Simulation summary

bare AlN(10-10), ordered monolayer of the amine C4H11N (R-NH2 → RNH2*, R = butyl), 3.24 molecules per nm², 1 per cell / rev-vdW-DF2 (remark: this kind of calculation missed its lab check; such changes were mostly too negative; protons moved, so the layer isn't quite the equation's product) / surface-dipole contribution to the work function change on coating (vacuum-level step, no band bending): -0.31 eV
amorphous Y2O3, one He atom, at one cell's lowest site, centred 2.25 Å from the nearest atom of the undisturbed glass, closest contact He to Y 2.32 Å / r2SCAN on r2SCAN+rVV10 geometries (remark: not checked against measurements; a learned potential made the glass) / E_sol (vs. free gas, < 0 if bound): 0.45 eV